Simulation summary

Compound, Space group, Case, Functional, Remark, Result
breakdown of CH₃N(C)CH already adsorbed on rhodium (111) into CH₃NC* and CH*, -, -, rev-vdW-DF2, not checked against measurements, reaction energy with each species adsorbed separately -0.78 eV
Ti₂N (dititanium nitride), "P4₂/mnm, No. 136", "vacancy-mediated Ge diffusion, on Ti's site, paired with a vacancy of Ti", r²SCAN, not checked against measurements; the host rearranges differently round the pair and the lone vacancy, solute–vacancy binding enthalpy at 0 K (positive when the pair is bound) 1.44 eV
Pd(acac)2 on the bare copper (111) surface, -, "coverage 0.67 per nm², intact", r2SCAN+rVV10, -, length of the shortest adsorbate-to-surface Pd-Cu bond 2.96 Å; largest change in Pd-O bond length on adsorption 0.012 Å
InGaZnO₄ with an amorphous structure, -, "one He atom, at one cell's lowest site, centred 2.2 Å from the nearest atom of the undisturbed glass, closest contact He to O 2.32 Å", r2SCAN on r2SCAN+rVV10 geometries, not checked against measurements; a learned potential made the glass, incorporation energy relative to the isolated gas species (negative if bound) 0.40 eV
amorphous oxide of Ga and Zn in the atomic ratio 1:1, -, "O atom (bonded to 2 Ga and 1 Zn; 3.18 Å from the defect) at an O vacancy (charge 0; the missing O was bonded to 2 Ga and 1 Zn; nearest metals Zn at 1.6 Å, Ga at 1.6 Å, Ga at 2.7 Å, Zn at 3.7 Å and Ga at 3.7 Å)", r²SCAN, such values missed their lab check; a learned potential made the glass, NQCC C_Q for ¹⁷O 5.65 MHz; asymmetry parameter η of the electric field gradient tensor 0.24
amorphous Al2O3 with 7.2 OH per nm², -, "reaction MoCl5 → MoCl4* + Cl* at a full inhibitor layer of ethanol (bound by EtOH + OH* → C2H5O* + H2O; 5.4 per nm²), 1.11 nm² cell", HSE06-D3(BJ)//r2SCAN+rVV10, not checked against measurements; one patch of a glass that a learned potential made; the slab has a lower form, "ΔE, separated reactants → adsorbed products 0.06 eV"
P + Lu system (two neutral atoms in free space), -, "lowest electronic state found, relative to the separate atoms", scalar-relativistic r2SCAN, not checked against measurements, interaction potential at an internuclear distance of 0.25 Å 9972.5 eV; interaction potential at an internuclear distance of 0.3 Å 6317.2 eV; interaction potential at an internuclear distance of 0.35 Å 4213.2 eV; interaction potential at an internuclear distance of 0.4 Å 2926.5 eV; interaction potential at an internuclear distance of 0.45 Å 2083.7 eV; interaction potential at an internuclear distance of 0.5 Å 1503.0 eV
a shorted capacitor of wurtzite Al0.67Sc0.33N (0001) between Pt(110) electrodes, -, "8 cation planes thick, ordered alloy with zigzag chains of the rarer cation, fcc Pt strained to fit the film, abrupt single-domain model", PBEsol on r2SCAN+rVV10 geometries, not checked against measurements; the electrode is strained by up to 6.5%, "through-thickness electric field in the film (positive along P, negative against it) -0.8 MV/cm"
HCl on Si-terminated Mo₅Si₃(110), -, -, rev-vdW-DF2, -, "change in zero-point energy upon adsorption 0.01 eV; net Bader charge of the adsorbate -0.11 e; ΔWF on adsorption, 1.01 nm² per adsorbate 0.39 eV; highest harmonic vibrational frequency of the adsorbate 2404 1/cm"
HfO2, Pca21, "interstitial C, in the lowest form on its migration path", r²SCAN, a rival form or path lies close; an unsure charge correction; not checked against measurements, "relaxation volume at charge +4, Fermi level at the top of the valence band 13.5 Å^3; relaxation volume in charge state +4 with the Fermi level at the conduction band minimum 20.6 Å^3"
an O vacancy near the interface of HfO2/SiO2 on Si(001), -, "0.1 Å into the amorphous HfO2 from interface 2, the first interface of SiO2 with HfO2, total charge 0, reaction: the O vacancy + H2 → 2 H on its cations", HSE, one path at one site in one model; not checked against measurements, "Ea,fwd 0.24 eV; Ea,rev 2.01 eV; reaction energy -1.77 eV"
CH₃CHCH₂ on the mixed aluminum/cobalt-terminated CoAl (110) surface, -, -, optB88-vdW//rev-vdW-DF2, the same calculation in rev-vdW-DF2 missed its lab check on binding energies, "adsorption Gibbs free energy ΔG_ads(T, p) at T = 200 °C and p = 10 Pa, harmonic approximation 0.06 eV; adsorption Gibbs free energy ΔG_ads(T, p) at T = 300 °C and p = 10 Pa, harmonic approximation 0.34 eV; adsorption Gibbs free energy ΔG_ads(T, p) at T = 400 °C and p = 10 Pa, harmonic approximation 0.61 eV"
"NiAl (CsCl prototype), Σ3 (112)[1-10] symmetric tilt grain boundary, P on Ni site", -, one solute atom per 0.80 nm², r²SCAN, not checked against measurements, "free-surface minus interface segregation energy per solute atom (Rice-Wang, negative = embrittling), with the most stable site on either fracture surface -2.57 eV; ΔW_sep (solute at its lowest-energy fracture-surface site) -0.51 J m-2; free-surface segregation energy ΔE_seg^FS in NiAl, relative to the solute on a substitutional bulk site, for the most stable site on either fracture surface (negative = segregation favored) -3.37 eV"
monoclinic ZrO₂(-111) ALD starting surface with 4.5 bridging hydroxyls (OH) per nm², -, "reaction O-Hf(NMe2)3* + H2O → O-Hf(NMe2)2(OH)* + HNMe2 (co-reactant's ligand exchange; following O-H* + Hf(NMe2)4 → O-Hf(NMe2)3* + HNMe2; the grafted Hf is bonded to two O of the surface), 1.33 nm² cell", transition-state theory on rev-vdW-DF2//r2SCAN+rVV10, r2SCAN+rVV10 missed its lab check on barriers; the barrier may be largely the molecule's release from another site, "log10 r (r in s⁻¹ per free site), from the gas phase at 1 Torr and 200 °C 0.6; log10 r (r in s⁻¹ per free site), from the gas phase at 1 Torr and 300 °C 0.8; log10 r (r in s⁻¹ per free site), from the gas phase at 1 Torr and 400 °C 1.0; log k (base 10, s⁻¹) referenced to the adsorbed state, T = 100 °C -2.6; log k (base 10, s⁻¹) referenced to the adsorbed state, T = 200 °C 0.7; log k (base 10, s⁻¹) referenced to the adsorbed state, T = 300 °C 2.8"
amorphous SiO2 with 4.1 OH per nm², -, "band of the bend of OH bonded to Si (mixed with the Si-O stretch of OH bonded to Si; motion of the slab's own bonds; the higher in wavenumber of 2 such; 2 modes per cell) at the reacting site before the step O-H* + O-SiCl3* → (O)2SiCl2* + HCl (earlier: SiCl4 binds at O-H and loses Cl as HCl), 1.5 nm² cell", rev-vdW-DF2, "such values missed their lab check in r2SCAN+rVV10; one small patch, and a learned potential made the glass", intensity-weighted average harmonic wavenumber 1021 1/cm
amorphous oxide of In and Zn in the atomic ratio 1:3, -, "O atom (bonded to 2 In and 3 Zn; to 2 In and 2 Zn without the defect; 3.79 Å from the defect) at interstitial H (charge -1; as a hydroxyl; nearest metals Zn at 2.2 Å, Zn at 2.3 Å, In at 2.5 Å, In at 2.6 Å and In at 2.6 Å)", r²SCAN, "such values missed their lab check; a learned potential made the glass; it may ionize in a larger cell; metals trap two of the electrons, and in HSE06 such forms are almost never as stable as charge +1; includes a lasting rearrangement of the glass; the sign means little, as η is near 1", NQCC C_Q for ¹⁷O 1.31 MHz; asymmetry parameter η of the electric field gradient tensor 0.96
clean Mo(110) surface, -, "ethanethiol adsorbed, 1.12 nm² cell", r2SCAN+rVV10, -, "closest S···Mo contact, S of the molecule to Mo of the surface 2.43 Å; Bader charge of the adsorbate -0.21 e"
clean Ru(0001) surface, -, "reaction RuO4 → RuO3* + O* at a full inhibitor layer of butanal (bound by butanal → C4H7O* + ½ H2; 3.8 per nm²), less one molecule per cell,, 1.57 nm² cell, gas at 10 Pa", transition-state theory on optB88-vdW//r2SCAN+rVV10, "not checked against measurements; from a constrained structure, not a true saddle; its electronic state is in doubt; the inhibitors move aside, over an unknown barrier; the product can fall back, so it assumes a further step that takes 1 s; with estimated vibrations", "log10 of net reaction events per site per second at 150 °C, disregarding competing reactions 2.0; log10 of net reaction events per site per second at 250 °C, disregarding competing reactions 1.7; log10 of net reaction events per site per second at 350 °C, disregarding competing reactions 1.5"
amorphous In-Ga-Zn-O (In:Ga:Zn = 5:1:6), -, "O atom (bonded to 2 In and 2 Zn; 3.48 Å from the defect) at an O vacancy holding two H (charge 0; as two H on metals; the missing O was bonded to 1 In, 1 Ga and 1 Zn; nearest metals Zn at 1.9 Å, Ga at 1.9 Å, In at 2.3 Å, Zn at 3.4 Å and Zn at 3.5 Å)", HSE06 on r2SCAN geometries, such values missed their lab check; a learned potential made the glass, NQCC C_Q for ¹⁷O 2.54 MHz
Ge-Ge bond cleavage in GeH₂(OH)-GeH₃ (a cluster model of germanium) by OH⁻ in aqueous solution, -, "3 further explicit waters, etchant at 1 mol/L, associative path", LC-ωPBE-D3(BJ)/SMD//B3LYP-D4, this method missed its lab check; the change with temperature is unreliable; ωB97M-V's barriers for Ge and SiGe are far above those from measured etch rates, log10 of the pseudo-first-order Eyring rate constant per bond in s⁻¹ at 80 °C and 1 mol/L etchant -1.6
"β-Si₃N₄ (0001) surface with NH₂ and NH densities of 6.0 and 6.0 nm⁻², respectively", -, "reaction N-MoF5* + NH3 + NH3 → N-MoF4(NH2)* + NH3·HF (co-reactant's ligand exchange; following N-H* + MoF6 → N-MoF5* + HF; the grafted Mo is bonded to one N of the surface; one surface proton has also moved), 1.50 nm² cell", ωB97M-V//r2SCAN+rVV10, not checked against measurements, "E_coads of both molecules before reaction, negative = bound -1.01 eV; reaction energy from separated reactants to adsorbed products, before desorption -0.36 eV"
Ni2Al3, P-3m1, "(0001) surface, outer planes as cut: Al/Ni/Al/Al at depths of 0.0/0.7/1.7/3.2 Å, axes: 4.0 × 4.0 × 4.9 Å", rev-vdW-DF2, not checked against measurements, surface formation energy (at mid-range chemical potentials) 2.02 J m-2; surface formation energy (Al-poor limit) 2.14 J m-2; surface formation energy (Al-rich limit) 1.90 J m-2
Langmuir–Hinshelwood reaction of H₂O* with O* giving 2 OH* on Al/Ir-terminated IrAl(110), -, -, RPBE//rev-vdW-DF2, not checked against measurements, reaction energy with each species adsorbed separately 0.02 eV
gaseous BCl2(OEt), -, name: dichloro(ethoxy)borane, B2GP-PLYP-D3(BJ)//ωB97X-D3(BJ), not checked against measurements, vertical IP 11.34 eV; adiabatic ionization potential 10.73 eV